Simulation summary

SrGa2B2O7 [R32], Al_B, 1 in 8; HSE; substitutional energy 0.56 eV
platinum bismuth selenide (PtBi2Se) [R-3m], Te_Se, 1 in 7; GGA-PBEsol; substitutional energy 0.33 eV
A15 Ta3Au, Re_Ta, 1 in 24; HSE; substitutional energy -0.02 eV
vanadium sulfide (V5S4) [I4/m], Br_S, 1 in 12; r2SCAN-L (remark: doubtful: it includes the strain energy of another functional's geometry); substitutional energy 2.32 eV
GeSi5 [Cc], B_Si (site 3 of 5), 1 in 60; vdW-DF2 (remark: doubtful: it includes the strain energy of another functional's geometry); substitutional energy 0.80 eV
Co-Ag compound Co3Ag [P-6m2], Zn_Ag, 1 in 9; r²SCAN (remark: doubtful: the cells may differ in a second way, such as a distortion that only some of them made, so their differences needn't come from the stated change); substitutional energy -1.08 eV
magnesium niobium oxide (Mg3Nb6O11) [P-3m1], Ge_Mg (6-fold site), 1 in 6; r2SCAN+rVV10; substitutional energy 5.26 eV
Cd3SbClI2 [Pm], Se_I (2-fold site), 1 in 8; GGA-PBEsol (remark: doubtful); substitutional energy 1.17 eV
Ga2AlPAs2 [C2], Pb substituting for Al, 1 in 6; BLYP+D3 (remark: doubtful: it includes the strain energy of another functional's geometry); substitutional energy 2.40 eV
L12 AuCu3 [Pm-3m], Ge_Au, 1 in 8; r²SCAN; substitutional energy 0.40 eV
GeSi4 [I41/amd], Sn substituting for Ge, 1 in 10; LDA (remark: doubtful: it includes the strain energy of another functional's geometry); substitutional energy 0.47 eV
rock salt ZrN [Fm-3m], O_N, 1 in 16; LDA (remark: doubtful: it includes the strain energy of another functional's geometry); substitutional energy -1.51 eV
beta-HgS [F-43m], Pt substituting for Hg, 1 in 16; MACE-MPA-0 (machine-learned potential); substitutional energy 0.87 eV
LaCu2Sb2Se2O4 [I4/mmm], Li_Cu, 1 in 8; r2SCAN+rVV10; substitutional energy -1.44 eV
KGeTe3 [P-1], Ba substituting for K, 1 in 6; rev-vdW-DF2 (remark: doubtful: it includes the strain energy of another functional's geometry); substitutional energy -1.12 eV
Mo3SnS6Se2 [P3m1], Al_Sn, 1 in 4; MACE-MPA-0 (machine-learned potential) (remark: doubtful: it includes the strain energy of another functional's geometry); substitutional energy -2.44 eV